DFT results

## Zn3GeTe (Pmmm)
LDA results
remark: doubtful
cell length c: 5.188 angstrom

## Pd2TeSeS2 (Pc), +3.6% uniaxial strain along [001]
r²SCAN results
remark: doubtful
cell length c: 8.614 angstrom

## Cd2Zn3S5 (R3m), -3% biaxial strain in the (11-20) plane
GGA-PBEsol results
cell length c: 47.08 angstrom
ρ_calc: 4.649 g/cm3
nearest-neighbor distance averaged over all atoms: 2.330 angstrom
smallest first-neighbour distance of zinc: 2.286 angstrom
d_max from Zn to its first coordination shell: 2.362 angstrom
(11-20) out-of-plane strain: 3.319 %

## bismuth nickelate (R3c), +1.5% biaxial strain in the (11-20) plane
GGA-PBE results
cell length c: 13.62 angstrom
ρ_calc: 8.768 g/cm3
nearest-neighbor distance averaged over all atoms: 2.049 angstrom
smallest first-neighbour distance of nickel: 1.964 angstrom
d_max from Ni to its first coordination shell: 2.033 angstrom
(11-20) out-of-plane strain: -1.330 %

## CdFeO2 (P4/mmm)
GGA-PBEsol results
remark: doubtful
cell length c: 3.096 angstrom

## shandite-type Ni3Tl2S2, -1.5% biaxial strain in the (10-10) plane
GGA-PBEsol results
cell length c: 13.50 angstrom
ρ_calc: 9.410 g/cm3
nearest-neighbor distance averaged over all atoms: 2.304 angstrom
smallest first-neighbour distance of thallium: 2.669 angstrom
d_max from Tl to its first coordination shell: 2.762 angstrom
(10-10) out-of-plane strain: 1.620 %

## CsSnI2Br perovskite (P4/mmm), -1% uniaxial strain along [100]
GGA-PBEsol results
cell length c: 5.755 angstrom
ρ_calc: 4.463 g/cm3
nearest-neighbor distance averaged over all atoms: 3.221 angstrom
smallest first-neighbour distance of iodine: 3.059 angstrom
d_max from I to its first coordination shell: 3.093 angstrom
average strain perpendicular to the loading direction: 0.069 %

## Zn5Se2Te3 (R3m), -2% biaxial strain in the (10-10) plane
GGA-PBE results
cell length c: 50.92 angstrom
ρ_calc: 5.447 g/cm3
nearest-neighbor distance averaged over all atoms: 2.545 angstrom
smallest first-neighbour distance of tellurium: 2.614 angstrom
d_max from Te to its first coordination shell: 2.641 angstrom
(10-10) out-of-plane strain: 1.568 %

## VFe2Co (P4/mmm), -1.5% uniaxial strain along [100]
GGA-PBEsol results
remark: doubtful
cell length c: 5.460 angstrom
ρ_calc: 8.287 g/cm3
nearest-neighbor distance averaged over all atoms: 2.433 angstrom
smallest first-neighbour distance of cobalt: 2.438 angstrom
d_max from Co to its first coordination shell: 2.883 angstrom
average strain perpendicular to the loading direction: 0.543 %

## CdMgSn2O6 (R3), +2.4% biaxial strain in the (11-20) plane
GGA-PBE results
cell length c: 14.99 angstrom
ρ_calc: 6.039 g/cm3
nearest-neighbor distance averaged over all atoms: 2.097 angstrom
smallest first-neighbour distance of oxygen: 2.064 angstrom
d_max from O to its first coordination shell: 2.333 angstrom
(11-20) out-of-plane strain: -1.785 %

## InGa3Se2S2 (P3m1), +2.4% biaxial strain in the (10-10) plane
PBE+D3(BJ) results
cell length c: 16.27 angstrom
ρ_calc: 4.514 g/cm3
nearest-neighbor distance averaged over all atoms: 2.454 angstrom
smallest first-neighbour distance of sulfur: 2.386 angstrom
d_max from S to its first coordination shell: 2.517 angstrom
(10-10) out-of-plane strain: -0.867 %

## Sc2GaY2N5 (I4/mmm), -0.5% uniaxial strain along [100]
GGA-PBEsol results
cell length c: 22.53 angstrom
ρ_calc: 5.508 g/cm3
nearest-neighbor distance averaged over all atoms: 2.160 angstrom
smallest first-neighbour distance of gallium: 2.037 angstrom
d_max from Ga to its first coordination shell: 2.037 angstrom
average strain perpendicular to the loading direction: 0.097 %